DFT results

Task: estimate the r²SCAN+SOC result for the (11-20) surface plane of InAuCuBi (P3m1, no. 156) (film thickness 8.7 Å).
Answer: work function 4.37 eV

Task: estimate the DFT-r2SCAN result for the (100) surface of LaPtGe3 (I4mm) (9.0 Å film).
Answer: work function 3.87 eV

Q: What does DFT-r2SCAN give for a film with its surfaces parallel to the (100) planes of RuRh4Pt4 (slab thickness of about 8 Å, indexed in the ordered cell, Pt atoms nearest the surface replaced with Co) (remark: doubtful)?
A: The work function is 4.53 eV.

Q: What does DFT-PBEsol give for the (11-20) surface plane of Hf2TiVN4 (R-3m, no. 166) (film thickness 6.2 Å)?
A: The work function is 3.35 eV.

Q: What does r²SCAN+SOC give for the (11-20) surface of YScPd4Sn2 (R-3m) (4.6 Å film)?
A: The work function is 3.51 eV.

Q: What does DFT-r2SCAN give for the (10-11) surface of MgNi4P2 (R-3m) (9.7 Å film)?
A: The work function is 4.52 eV.

Task: estimate the DFT-HSE06 result for the (10-10) surface of Ta2C (P-31m) (17.1 Å film).
Answer: work function 3.39 eV

Q: What does DFT-PBEsol give for the (11-20) surface of TiPd4Al3 (R-3m) (8.7 Å film)?
A: The work function is 4.61 eV.